Calculated properties

Compound; Space group; System; Theory; Remark; Result
cubic perovskite SrTaO3; -; (110)-plane biaxial strain: +4.5%; HSE06; -; volume 13.7 Å³/atom
ZrAgSb; #62; -; LDA; -; density of states within about 0.4 eV of the Fermi level 0.456 states/eV per atom
strontium arsenide; #164; -; r²SCAN; doubtful: it relaxed to a cell whose proportions differ from the given one's by over 8%; lowest optical phonon at the zone centre (negative if imaginary) 84.42 cm⁻¹
hexagonal vanadium diboride; -; -2.4% biaxial (0001) strain at constant perpendicular cell length; r²SCAN; -; "density of states within about 0.2 eV of the Fermi level 0.372 states/eV per atom; mean Fermi velocity 5.253 10⁵ m/s; energy relative to the unstrained cell 24.96 meV/atom; mean in-plane stress, positive in tension -22.44 GPa"